{"compound": "thermal (plasma-free) ALD of Ru on Ru(10-15), Ru(Me-amd)2(CO)2 + H2 chemistry", "system": "doses: 10 Pa for 2 s then 100 Pa for 10 s, with 5 s purges, Me-amd: N,N'-dimethylacetamidinate", "method": "a mean-field microkinetic model on RPBE//rev-vdW-DF2 (worse than guessing on published processes)", "remark": "this model missed its lab check; every site acts as a step edge in the model; the precursor already loosens a ligand as it lands; the model has no sink for the precursor's carbon, so any that stays limits growth; no sign that the precursor is stable; near this end, growth that counts as self-limited may still rise with the dose", "highest temperature of the ALD window (scanned from 50 to 400 °C) [°C]": 400}